r²SCAN on HSE06 geometries gives a substitutional In dopant complexed with a substitutional B dopant (InSi–BSi) in Si (charge -1, spin 1/2, about C3v symmetry, nucleus: Si with 4 Si at 2.35 to 2.36 Å, 6.25 Å from the atom with the most spin, mean of 3 alike) (remark: the isotropic part lacks core polarization) an isotropic ²⁹Si hyperfine coupling a of -7.06 MHz and an axial ²⁹Si hyperfine coupling b (A∥ = a + 2b) of -2.90 MHz.